Computed values

Within r²SCAN (on a learned potential's structures, which DFT didn't relax again where its forces were small, with any size correction from that potential's own relaxations), BaMg3SnBiF (P4/nmm, tetragonal) (ion: Mg, by: vacancy, directions: 1) is found to have an activation energy for magnesium vacancy hopping of 0.60 eV.
Within HSE, strontium scandium selenide (SrSc2Se4) (Pnma, orthorhombic) is found to have a calculated bandgap energy of 1.80 eV.
3-fold coordinated VO with neighboring La and Y in HfO2 for Δμ(O) = −4 eV was studied in VASP (PBEsol, Makov-Payne) (remark: Fermi level 2 eV below the conduction edge), where its formation energy equals 2.64 eV.
Within VASP (PBEsol), WS2 doped to 10^20.7 cm⁻³ with niobium and grown at 1100 °C in 10^0 bar of hydrogen with the anion chemical potential a fraction 0.35 of the way from the anion-poor to the anion-rich limit (remark: hydrogen from H2 or its compound with the anion, whichever gives it the lower chemical potential; in holes, at the solubility limit) is found to have a common logarithm of the doping limit per cubic centimetre of 20.68.